Computed values

- Pb3Hf2TiO9 (space group P4/mmm): PBE (remark: without LO-TO splitting) highest Γ-point phonon frequency 729 cm^-1
- PdNi6 (space group Immm), +0.8% biaxial strain in the (010) plane: revPBE average DOS within approximately ±0.2 eV of the Fermi level 1.599 states/eV per atom, spin polarisation near the Fermi level -80.93 %, largest single-site spin moment (m_max) 0.691 μB
- Ag3BrS (space group #146): vdW-DF-cx lowest Γ-point phonon frequency excluding acoustic modes (imaginary reported as negative) 56.05 cm^-1
- InN4Sc3 (space group #47): PBEsol computed smallest valence-to-conduction band gap at the same k-point 0.635 eV